Simulation summary

## an extra Zn atom in amorphous La2Si2O7, charge 0, mean over cells' lowest sites
DFT (r2SCAN) results
remark: this method missed its lab check; a learned potential made the glass
nearest-neighbour distance from Zn: 2.09 Å